First-principles data

Calculations on VP4O12 (C2/m) with r2SCAN+U yield an opposite-spin valence band edge below the VBM of 0.33 eV and an E_CBM(opposite spin) − E_CBM of 0.81 eV.

Calculations on tetragonal yttrium iridium zinc carbide (Y2IrZnC) (P4/mmm) with r2SCAN yield a daylight transmission at 10 nm thickness of 30 %, a hyperbolic spectral bandwidth Δ(ħω) of 0.00 eV and a mean interband ε″ (800–2500 nm) of 21.

Calculations on monoclinic InPSe2S2 (C2) with r2SCAN+rVV10 yield a formation energy of -0.42 eV atom⁻¹.

Calculations on Ba2CaPt2 (Immm) with r2SCAN yield a ρλ product along the least favorable axis of 34.1 ×10⁻¹⁶ Ω m².